First-principles data

substrate-free Hf0.5Zr0.5O2 film 6 cation layers thick, cut parallel to the (100) plane of the antipolar Pbca crystal, indexed on a 10.0 × 5.2 × 5.1 Å cell, Hf and Zr in alternate planes, with 2 HF taken up on each face per 27 Å² cell by r2SCAN+rVV10 (remark: not checked against measurements) => CN_eff (cation layer 1 from the surface, two-face average) 6.6, CN_eff (cation layer 2 from the surface, two-face average) 6.9, CN_eff (cation layer 3 from the surface, two-face average) 6.9
6-cation-layer free-standing (0001) slab of hexagonal wurtzite ZnO (P63mc), 2×2 cell, with 4 × (NH2⁻ added on the positive face and H⁺ added on the negative face) per 36 Å² cell by r2SCAN+rVV10 (remark: not checked against measurements) => effective coordination number in cation layer 1, counted from the positively polarized surface 3.6, effective coordination number in cation layer 2, counted from the positively polarized surface 4.0, effective coordination number in cation layer 3, counted from the positively polarized surface 4.0, effective coordination number in cation layer 4, counted from the positively polarized surface 4.0, effective coordination number in cation layer 5, counted from the positively polarized surface 4.0, effective coordination number in cation layer 6, counted from the positively polarized surface 3.1